1. GaAlP$_2$ (P3m1), under uniaxial strain of +1.5% in the [11$\bar{2}$0] direction, other dimensions fixed: DFT (PBE) (remark: doubtful) electron effective mass 0.38 m₀
2. In$_2$Ga$_2$PSb$_3$ (R3m): PET-OMAD-S (machine-learned potential) formation energy -0.07 eV/atom
3. Cs2Ge2Cl3Br3 (P-4m2), at 2 GPa: DFT (PBE) volume 30.8 Å³ per atom
4. CoNi$_2$Cu (P2/m): LAK net spin moment 0.82 μ_B/atom
5. PtCoSi$_2$ (Pmn2$_1$): DFT (PBEsol) formation energy -0.66 eV/atom
6. LaYAl2O6 (I-42m), -3% uniaxial strain along [001]: optB86b-vdW (remark: doubtful) hole effective mass (harmonic mean over directions) 2.132 m₀
7. cotunnite (PbCl2) (Pnma), +0.75% biaxial strain in the (010) plane: PBE0@PBE calculated smallest valence-to-conduction band gap at the same k-point 5.727 eV [expt.: unstrained PbCl2 (orthorhombic, Pnma): band gap 4.86 eV (5 K, from n=1 and n=2 excitons, assumed hydrogenic, exciton series)]
8. W2Mo2S3Se5 (P3m1), -0.75% biaxial strain in the (0001) plane: GFN1-xTB (tight binding) volume 18.2 Å³ per atom
9. CaCu$_3$Os$_4$O$_{12}$ (Im$\bar{3}$): DFT (PBE) formation energy -0.98 eV/atom
10. HfZr$_2$Fe (P4/mmm): DFT-LDA formation energy -0.12 eV/atom
11. In$_4$AsSb$_3$ (Cm), cell parameters taken from In$_4$PSb$_3$: DFT (PBEsol) calculated VBM–CBM gap 0.00 eV
12. SnGe (P6$_3$mc), under uniaxial strain of +1.6% in the [11$\bar{2}$0] direction: DFT (PBE) avg. transverse strain ε$_T$ -0.335 %
13. Ba$_2$SnTiO$_6$ (P4/mmm), +1.6% biaxial strain in (001), no Poisson relaxation: DFT (PBE) calculated smallest valence-to-conduction band gap at the same k-point 2.277 eV
14. Pt$_2$Pd$_3$Ge$_2$Si$_3$ (P3m1): DFT-LDA N(E) within ~0.2 eV of E$_F$ 0.404 states/eV per atom
15. Al$_3$P$_2$As (P3m1), under uniaxial strain of +1.5% in the [0001] direction: DFT-LDA strain energy 2.134 meV per atom, σ$_{uniaxial}$ (tensile > 0) 2.201 GPa
16. InGaNAs (Pm), under uniaxial strain of +1% in the [010] direction, other dimensions fixed: PBE+D4 calculated VBM–CBM gap 0.00 eV
17. SnSi$_7$C$_8$ (P3m1), under uniaxial strain of -1% in the [0001] direction: DFT (PBEsol) (remark: without LO-TO splitting) top zone-centre optical mode 949 1/cm
18. Ba$_3$Ru$_2$O$_7$ (I4/mmm), under uniaxial strain of +2% in the [001] direction: DFT (PBEsol) (remark: doubtful) net spin moment 0.16 μ_B/atom
19. Zn$_5$HgSe$_2$Te$_4$ (P3m1): PET-MAD-S 1.6 (machine-learned potential) C$_{44}$ 19.10 GPa, Poisson's ratio (Hill) 0.297, longitudinal sound velocity v$_l$ (polycrystalline) 3.614 km s⁻¹, S-wave velocity of the polycrystalline material 1.941 km s⁻¹, θ$_D$ from elastic constants 213.3 K
20. MgCdZnO$_3$ (Cm): SevenNet-l3i5 (machine-learned potential) lowest zone-centre optic mode frequency (negative when imaginary) 56.43 1/cm
21. WMoSe$_4$, 2D sheet, biaxial in-plane strain ε = +1%: GFN1-xTB (tight binding) calculated smallest valence-to-conduction band gap at the same k-point 1.517 eV
22. wurtzite cadmium(II) selenide, under uniaxial strain of +0.5% in the [0001] direction: Stillinger-Weber (force field) lowest zone-centre optic mode frequency (negative when imaginary) 73.67 1/cm
23. AgGa$_3$ (Cmmm): DFT (r2SCAN) density ρ 7.531 g cm⁻³, average nearest-neighbour interatomic distance 2.832 angstrom, lattice parameter a 5.665 angstrom, cell parameter along the b axis 8.032 angstrom, lattice parameter c 3.073 angstrom, mean bond length between the Ga site and its 12 nearest neighbours 2.916 angstrom
24. Pt$_7$Ni (P2/m): MEAM (force field) lowest zone-centre optic mode frequency (negative when imaginary) 59.46 1/cm
25. Pb$_3$HgSnS$_5$ (I4mm): vdW-DF-cx calculated VBM–CBM gap 0.00 eV
26. WS2 (P21/c), -3% uniaxial strain along [001]: DFT (PBEsol) calculated VBM–CBM gap 0.00 eV [expt.: unstrained WS2 (2H, P63/mmc): band gap 1.4 eV (bulk, indirect)]
27. SrAl$_2$ZrO$_6$ (R32), at 8 gigapascals: HSE06@PBE calculated smallest valence-to-conduction band gap at the same k-point 5.612 eV
28. SnHf2O6 (C222): DFT (PBEsol) (remark: without LO-TO splitting) top zone-centre optical mode 952 1/cm
29. Pt8Ge3Si5 (Pm), +0.5% biaxial strain in the (001) plane: DFT (PBEsol) d$_{max}$ from Ge to its first coordination shell 2.954 angstrom, out-of-plane strain ε$_⊥$ for the (001) orientation -0.518 %
30. Zr$_2$S$_3$Te (P3m1), cell parameters taken from W$_2$S$_3$Te: PBE+D3(BJ) N(E) within ~0.2 eV of E$_F$ 0.679 states/eV per atom
31. SrHfC3N6 (R3), +2.25% shear strain between [0001] and [1-100]: PET-OMAD-S (machine-learned potential) strain energy 0.592 meV per atom, tangential stress 0.532 GPa
32. InB$_3$N$_2$As$_2$ (Pmm2): SevenNet-0 (machine-learned potential) (remark: doubtful: it includes the strain energy of another functional's geometry) formation energy 0.31 eV/atom